Calculations on Nd₉Th in R3̄m, No. 166 with r2SCAN+rVV10 yield a density of 7.30 g/cm3, a formation energy with respect to competing phases of 8 meV/atom and a D(E_F) of 1.06 per eV per atom. Calculations on Cu3WSbTe3 in R3m with r2SCAN yield a density of 7.15 g/cm3, a formation energy with respect to competing phases of 52 meV/atom and a cohesive energy per atom of 3.66 eV/atom. With HSE06, we obtain for ZrPtCd₂ in F4̄3m, No. 216 a density of 11.27 g/cm3. Calculations on Ge3Se2S in Pnma with r2SCAN+rVV10 yield a density of 4.94 g/cm3, a formation energy with respect to competing phases of 29 meV/atom and a cohesive energy per atom of 3.68 eV/atom.